Simulation summary

[r2SCAN+rVV10] CaGa4O7 (C2/c), B replacing Ga (site 2 of 2), on 1 of 16 sublattice sites (remark: doubtful: it includes the strain energy of another functional's geometry): substitution energy = -0.60 eV
[PBEsol] orthorhombic LaYO3 (Pnma): E_f = -3.59 eV atom⁻¹
[r2SCAN+rVV10] GaS (R-3m), Ru substituting for S, 1 in 14: cell spin magnetic moment = 2 μB, largest on-site spin moment = 1.654 μB
[vdW-DF3-opt1] 4H-Ag (P63/mmc), Ga substituting for Ag (site 2 of 2), 25% Ga: average DOS within approximately ±0.4 eV of the Fermi level = 0.254 states/eV per atom
[PBEsol] Ba3ZrRu2O9 (P63/mmc), S substituting for O (next to 2 Ru), 1 in 18: average DOS within approximately ±0.4 eV of the Fermi level = 0.456 states/eV per atom
[r²SCAN] HfTiSSe3, V substituting for Ti in a sheet, 1 in 6: length of lattice vector a = 3.628 angstrom, unit cell dimension b = 6.280 angstrom, vertical height h between the lowest and highest atoms = 3.184 angstrom, mean distance between the dopant and its 6 nearest neighbours = 2.527 angstrom, relative variation of the area per atom = -0.756 %
[HISS+SOC] O4SrTe(010) slab (P2/c), film thickness 12.1 Å: electron affinity (EA) = 2.50 eV
[HLE16] N3Sc2Y(001) slab (P4/nmm), film thickness 13.8 Å: IP = 3.27 eV